First-principles data

compound  system  theory  remark  log10 of the lowest-barrier hop's rate per second (charge -1, H moves among the metals, at 100 °C)  log10 of the lowest-barrier hop's rate per second (charge -1, H moves among the metals, at 250 °C)  log10 of the lowest-barrier hop's rate per second (charge -1, H moves among the metals, at 400 °C)
interstitial H in amorphous InGaZnO4 of low density (5.24 g/cm³)  mean over sites  r2SCAN + transition-state theory  a learned potential made the glass; not checked against measurements; in r2SCAN it would probably ionise first at some sites  3.8  6.4  7.9